Simulation summary

At the DFT-PBEsol level, H6LiMnRbTl in P3m1, no. 156 shows a density of states N(E) averaged over approximately EF ± 0.4 eV of 0.257 states/eV per atom, a spin polarisation near the Fermi level of -98.71 %, a highest phonon frequency at q = 0 for the cell used in the calculation of 1631 cm^-1, a largest atomic spin magnetic moment of 1.671 μ_B and a ΔH_mix relative to Tl2LiMnH6 (P-3m1) and Rb2LiMnH6 (P-3m1) of 0.900 meV atom⁻¹. According to r2SCAN+SOC, AlPd3Si4Sr2 in P-4m2, no. 115 has a density of states N(E) averaged over approximately EF ± 0.4 eV of 0.352 states/eV per atom. At the vdW-DF2 level, BaO6PbTa2 in Cmmm, no. 65 shows a density of states N(E) averaged over approximately EF ± 0.4 eV of 0.416 states/eV per atom. According to DFT (LDA), L12 GeNi3 has a density of states N(E) averaged over approximately EF ± 0.4 eV of 0.684 states/eV per atom. According to TM, an Ag_Au center in AsAuLa in P63/mmc, no. 194 (1/8 substitution) has a density of states N(E) averaged over approximately EF ± 0.4 eV of 0.652 states/eV per atom. At the BEEF-vdW level, a neutral Vac_P center (site 1 of 3) in CuNi3P4Sr2 in P-4m2, no. 115 (calculated in a cell of 30 atoms) shows a density of states N(E) averaged over approximately EF ± 0.4 eV of 0.513 states/eV per atom. At the DFT-PBEsol level, an Ag_Au center (site 4 of 4) in Al8Au4CaSi in P4mm, no. 99 (1/8 substitution) (remark: doubtful) shows a density of states N(E) averaged over approximately EF ± 0.4 eV of 0.276 states/eV per atom. According to DFT-HSE06, a W_Zr center (13-fold site) in Ni2Si4Zr3 in C2/m, no. 12 (1/9 substitution) has a density of states N(E) averaged over approximately EF ± 0.4 eV of 0.292 states/eV per atom. According to DFT-r2SCAN, a Mg_In center in Ca2InZn2 in P4/mbm, no. 127 (1/6 substitution) has a density of states N(E) averaged over approximately EF ± 0.4 eV of 0.557 states/eV per atom. At the DFT-r2SCAN level, a neutral Ru_Rh center (next to 2 Pt, 6 Rh and 4 Ru) in PtRh4Ru5 in Pm, no. 6 (calculated in a cell of 40 atoms) shows a density of states N(E) averaged over approximately EF ± 0.4 eV of 1.117 states/eV per atom. At the DFT-PBEsol level, PtTi2 in I4/mmm, no. 139 shows a density of states N(E) averaged over approximately EF ± 0.4 eV of 0.731 states/eV per atom. According to HSE03, a neutral Sc_Al center in Al2CNSc6 in Fm-3m, no. 225 (calculated in a cell of 40 atoms) has a density of states N(E) averaged over approximately EF ± 0.4 eV of 0.385 states/eV per atom.